formula, space group, method, volume [Å³/atom]
Zr3NbN4, Pm-3m, r²SCAN, 12
ScCoH6, R-3m, TPSS, 6
monoclinic BaSrSc2Se6, Cm, PBEsol, 28
CuAg3Si2Se6, P1, PBEsol, 23